Calculated properties

| Formula | Symmetry | Case | Functional | Result | lab value |
|---|---|---|---|---|---|
| MgB2N2 | R-3m, #166 | H_{i} | r²SCAN | binding energy of one added H atom -3.00 eV; volume that one added H atom takes up 5.7 Å³; change of the cell's net moment with one H atom added 1 μB | - |
| GaVO4 (gallium vanadium oxide) | R-3, #148 | - | r2SCAN+rVV10 | volume 12.3 Å³ per atom | - |
| Mn3Si (manganese silicide) | I4mm, #107 | - | r²SCAN | largest atomic moment 3.16 μB; magnetisation 0.00 T; size of the spin polarisation at Fermi level 0.00 % | Mn3Si (DO3, Fm-3m): ordered moment = 1.72 μB (for Mn, B site) |
| SnGe3O8 | P-421m | - | r²SCAN | density 6.44 g/cm³; energy above competing phases 33 meV/atom; cohesive energy 4.93 eV/atom | - |